The reaction Ni(PF3)2* → Ni(PF3)2(g) at the added Ni atom (originally bonded to 3 Ni) on Ni(111) with an adatom (1.30 nm² cell) was studied in RPBE//r2SCAN+rVV10 (remark: not checked against measurements; a state may be metastable), where its E_des of the etch product equals 1.50 eV.

Within HISS, a ruthenium interstitial defect (Ru_{i}) in monoclinic hafnium dioxide (spin state with total moment 1 μB for defect charge -1 and 0 μB for defect charge -2) (remark: one charge is never the lowest (negative U); the host also self-traps holes; such values missed their lab check) is found to have a vertical PL energy, valence band hole captured by the defect at q = -2 of 4.61 eV.

C on Si's site next to interstitial O in 4H-SiC (P63mc) (4H polytype, charge 0, C1 symmetry, local vibrational mode: the highest of 6, an asymmetric C-O-Si stretch) was studied in r2SCAN, where its harmonic ¹⁶O → ¹⁸O isotope shift for the defect O atom equals -40.4 cm⁻¹ and its harmonic wavenumber shift on replacing ¹²C with ¹³C at a neighboring site 1.41 Å from the defect O atom equals -15.6 cm⁻¹.

Hf0.5Zr0.5O2:(Ca,Nb) in the polar Pca2₁ phase, on 6.25% and 12.5% of cation sites respectively (unstressed, one Hf13Zr13Nb4Ca2O64 SQS, +P to −P along the lowest unconstrained path located, 32 f.u. switched) was studied in LDA (remark: not checked against measurements), where its ferroelectric switching barrier equals 30.5 meV per formula unit.

An In atom (neighbours O at 2.10, 2.12, 2.15, 2.30 and 2.44 Å; nearest metal Ga at 3.16 Å; 4.57 Å from the defect) at an O vacancy (charge +1; the missing O was bonded to 1 In, 1 Ga and 1 Zn; nearest metals Ga at 1.7 Å, In at 1.9 Å, Zn at 2.0 Å, Ga at 3.2 Å and Zn at 3.5 Å) in a-In–Ga–Zn–O with cation ratio In:Ga:Zn = 2:1:1 was studied in LAK on r2SCAN geometries (remark: a learned potential made the glass; this form is never the stable one in HSE06), where its s-projected atomic spin population (PAW sphere) equals 0.005 electrons, its l = 1 projected spin population in the atom's PAW augmentation sphere equals 0.005 electrons and its d-projected spin population within the atomic PAW sphere equals 0.002 electrons.

Within r2SCAN on HSE06 geometries, an oxygen interstitial defect complexed with a fluorine interstitial defect (O_{i}–F_{i}) in diamond cubic elemental silicon (#227) (charge 0, spin 1/2, about Cs symmetry, nucleus: F with 1 Si at 1.63 Å, part of the defect, 2.4 Å from the atom with the most spin) (remark: this charge is never the stable one) is found to have a N↑ − N↓ in the atom's Voronoi cell of 0.030 electrons.

Within LAK on r2SCAN geometries, a Zn atom (bonded to 4 O; 3.64 Å from the defect) at an O vacancy (charge 0; the missing O was bonded to 2 Ga and 1 Zn; nearest metals Zn at 1.4 Å, Ga at 1.6 Å, Ga at 2.6 Å, Ga at 3.2 Å and Zn at 3.5 Å) in amorphous InGaZnO4 (cooled at 3 K/ps) (remark: such values missed their lab check; a learned potential made the glass) is found to have a C_Q(⁶⁷Zn) of -18.7 MHz.

Within r2SCAN, O interstitial in amorphous In-Ga-O (In:Ga = 3:1) (site hosting a peroxo group at defect charge 0, one O having In neighbors at 2.11 and 2.13 Å, its partner In at 2.12 Å and Ga at 2.14 Å) (remark: a learned potential made the glass; not checked against measurements, and a related check on crystals missed; the RPA puts such levels lower in energy; one site in one model; includes a lasting rearrangement of the glass) is found to have a charge-state transition level (2−/0) under the CBM of 0.64 eV.

the Cu-decorated Σ9 (114)[1-10] symmetric tilt grain boundary in bcc Mo (with 1.19 solute atoms per square nanometre) was studied in RPBE (remark: the same calculation in r2SCAN missed its lab check), where its E_seg at the most stable site (reference: most stable site in bulk Mo, negative = bound) equals -0.87 eV.

Within transition-state theory on r2SCAN+rVV10, the reaction PH3(g) + Cl* → PH2* + HCl(g) (exchange with a surface group; the two bonds swap partners) at a surface Ge atom next to Si on Cl-terminated Si(001)-(2×1) (surface cell area 2.36 nm²) (remark: not checked against measurements) is found to have a log10 r (r in s⁻¹ per free site), from the gas phase at 1 Torr and 400 °C of -2.0, a log10 r (r in s⁻¹ per free site), from the gas phase at 1 Torr and 600 °C of -1.0, a log10 r (r in s⁻¹ per free site), from the gas phase at 1 Torr and 800 °C of -0.3 and a log10 r (r in s⁻¹ per free site), from the gas phase at 1 Torr and 1000 °C of 0.2.

Within RPBE//r2SCAN+rVV10, the reaction O-H* + SiH(NMe2)3 → O-SiH(NMe2)2* + HNMe2 (first ligand exchange) on amorphous SiO2 with 4.1 OH per nm² (1.45 nm² cell) (remark: r2SCAN+rVV10 missed its lab check on barriers; a higher saddle may lie on the way; a lower path may exist; one patch of a glass that a learned potential made; the saddle covers only a later part of the step) is found to have an activation barrier from the adsorbed state of 0.50 eV, an apparent barrier referenced to separated reactants of 0.66 eV, a reverse barrier from the adsorbed products of 1.01 eV and an E_a,overall incl. desorption (largest energy increase from any state to a later one) of 0.66 eV.

the aqueous cleavage of the Si-N bond of Si(SiH3)(NH2)2-NHSiH3 (a cluster model of silicon-rich nitride) by HF (associative attack at 1 molar etchant, with 3 more water molecules included explicitly) was studied in LC-ωPBE-D3(BJ)/SMD//B3LYP-D4 (remark: this method missed its lab check; probably overstates the barrier, as another protonated group would leave first; ωB97M-V's Si-N barriers are far below those from measured etch rates), where its maximum Gibbs energy rise from the reactants or any minimum to a later transition state at 25 °C equals 72.3 kJ/mol and its base-10 logarithm of the per-bond Eyring rate in s⁻¹ at 25 °C and an etchant concentration of 1 mol L⁻¹ equals 0.1.

Within r2SCAN-D4//ωB97X-D3(BJ), e + SiH2(AsH3) → H + SiH(AsH3)+ + 2e (dissociative ionization, gas phase) (remark: not checked against measurements) is found to have a thermochemical threshold E_th(0 K) of 10.19 eV.

A surface O atom (bonded to 3 Al, and to Sn of the adsorbate; 0.1 Å below the adsorbate-free surface's top heavy atom; one of 3 alike) beside reacted SnCl4 (split into Cl3Sn (on Al and O) and Cl (on Al)) on bare (0001) surface of α-Al2O3 (θ = 0.73 nm⁻²) was studied in PBEsol ΔSCF on r2SCAN+rVV10 geometries (remark: its lab check passed, but had no case like this; other products may be lower), where its oxygen 1s ionisation energy referred to the adsorbate-free surface's vacuum level after calibration against a single measured line equals 536.98 eV and its O 1s core-level shift with respect to the substrate line equals 1.52 eV.

Within transition-state theory on rev-vdW-DF2//r2SCAN+rVV10, the reaction [CHO2]* + Ru(tmm)(CO)3 → [CHO2]Ru(tmm)(CO)2* + CO (Ru(tmm)(CO)3 = tricarbonyl(trimethylenemethane)ruthenium) at a full inhibitor layer of HCOOH (bound by HCOOH + NH2* → CHO2* + NH3; 4.3 per nm²), less one molecule per cell, on amorphous Si3N4 with 4.3 NH2 and 4.3 NH per nm² (1.16 nm² cell, gas at 10 Pa) (remark: not checked against measurements; its edge-sharing tetrahedra may be unusually reactive; one patch of a glass that a learned potential made; the slab has a lower form; with estimated vibrations) is found to have a log10 of the net rate per site in s⁻¹ at 150 °C, ignoring competing reactions of -13.8, a log10 of the net rate per site in s⁻¹ at 250 °C, ignoring competing reactions of -11.2 and a log10 of the net rate per site in s⁻¹ at 350 °C, ignoring competing reactions of -9.4.

Within r2SCAN+rVV10, a free-standing (110) slab of monoclinic (P21/c) ZrO2 with 8 cation layers (39 Å² surface cell, 5 H2O added to each of the top and bottom faces) (remark: not checked against measurements) is found to have an avg. bond length (cation layer no. 1 from the surface, top/bottom avg.) of 2.138 Å, an avg. bond length (cation layer no. 2 from the surface, top/bottom avg.) of 2.143 Å, an avg. bond length (cation layer no. 3 from the surface, top/bottom avg.) of 2.145 Å and an avg. bond length (cation layer no. 4 from the surface, top/bottom avg.) of 2.145 Å.